{"compound": "γ-Si₃N₄", "space_group": "Fd-3m, cubic", "method": "PBE+D4", "remark": "doubtful: it includes the strain energy of another functional's geometry", "energy relative to the P31c structure [meV/atom]": 46.79}
{"compound": "spinel Sn₃N₄", "method": "r²SCAN", "remark": "doubtful", "energy relative to the P31c structure [meV/atom]": -134.8}